Calculated properties

I in place of one Ti atom 2.2 Å below the TiN(100) surface by RPBE on rescaled rev-vdW-DF2 geometries (remark: the same calculation in rev-vdW-DF2 missed its lab check on pure metals; run without spin, though it may be magnetic; metastable, as the impurity lies over 1 eV lower away from the site) -> energy to replace one titanium atom with iodine, referred to gaseous HI less half a molecule of H$_2$ and to solid titanium 12.35 eV, segregation energy E$_{seg}$ with respect to the same type of site at a depth of 4.2 Å (negative if this site is favoured) 0.77 eV
Mo in place of one Ti atom 2.8 Å below the Si/Ti-terminated C54-TiSi2(131) surface, axes a < b < c by rev-vdW-DF2 (remark: this method missed its lab check on pure metals) -> E$_{sub}$ (Mo replacing Ti, solid Mo and Ti as references) 0.29 eV, segregation energy E$_{seg}$ with respect to the same type of site at a depth of 4.6 Å (negative if this site is favoured) 0.06 eV
N-terminated (10$\bar{1}$1) surface of epsilon-phase TaN containing one Al-on-Ta point defect at a depth of 0.6 Å by BEEF-vdW on rescaled rev-vdW-DF2 geometries (remark: the same calculation in rev-vdW-DF2 missed its lab check on pure metals) -> E$_{sub}$ (Al replacing Ta, solid Al and Ta as references) 0.24 eV, segregation energy E$_{seg}$ with respect to the same type of site at a depth of 3.7 Å (negative if this site is favoured) -1.50 eV
Ir in place of one Si atom 3.5 Å below the Ni-terminated δ-Ni2Si(100) surface, axes b < a < c by BEEF-vdW on rescaled rev-vdW-DF2 geometries (remark: the same calculation in rev-vdW-DF2 missed its lab check on pure metals; the clean slab may be magnetic) -> E$_{sub}$ (Ir replacing Si, solid Ir and Si as references) 2.70 eV
one Pd atom filling a monovacancy 4.4 Å beneath the Ru(10$\bar{1}$1) surface by RPBE on rescaled rev-vdW-DF2 geometries (remark: the same calculation in rev-vdW-DF2 missed its lab check on pure metals) -> E$_{sub}$ (Pd replacing Ru, solid Pd and Ru as references) 0.54 eV
one Ir atom filling a monovacancy 1.5 Å beneath the W(100) surface by r2SCAN+rVV10 on rescaled rev-vdW-DF2 geometries (remark: the same calculation in rev-vdW-DF2 missed its lab check on pure metals) -> E$_{sub}$ (Ir replacing W, solid Ir and W as references) 0.43 eV, segregation energy E$_{seg}$ with respect to the same type of site at a depth of 4.6 Å (negative if this site is favoured) -0.11 eV
substitutional Cu on one Al site 5.7 Å below the Al-terminated NiAl(100) surface by rev-vdW-DF2 (remark: this method missed its lab check on pure metals; the clean slab may be magnetic) -> E$_{sub}$ (Cu replacing Al, solid Cu and Al as references) 1.07 eV
substitutional Ge at the Si site 0.7 Å below the Si/Ti-terminated TiSi(210) surface, lattice constants b < c < a by r2SCAN+rVV10 on rescaled rev-vdW-DF2 geometries (remark: the same calculation in rev-vdW-DF2 missed its lab check on pure metals) -> E$_{sub}$ (Ge replacing Si, solid Ge and Si as references) 0.11 eV, segregation energy E$_{seg}$ with respect to the same type of site at a depth of 5.0 Å (negative if this site is favoured) -0.24 eV
Sc-terminated ScSi(010) with one Si atom 0.4 Å below the surface replaced by Sb, lattice constants c < a < b, Sb shifts off the site in the relaxed structure by BEEF-vdW on rescaled rev-vdW-DF2 geometries (remark: the same calculation in rev-vdW-DF2 missed its lab check on pure metals; run without spin, though it may be magnetic) -> E$_{form}$(Sb_Si) with respect to SbH$_3$(g) − 3/2 H$_2$(g) and solid Si -1.36 eV
Zr-substituted Cu(100) (one host atom replaced in the top layer) by BEEF-vdW on rescaled rev-vdW-DF2 geometries (remark: the same calculation in rev-vdW-DF2 missed its lab check on pure metals) -> E$_{sub}$ (Zr replacing Cu, solid Zr and Cu as references) 0.53 eV, segregation energy E$_{seg}$ with respect to the same type of site at a depth of 5.4 Å (negative if this site is favoured) 0.22 eV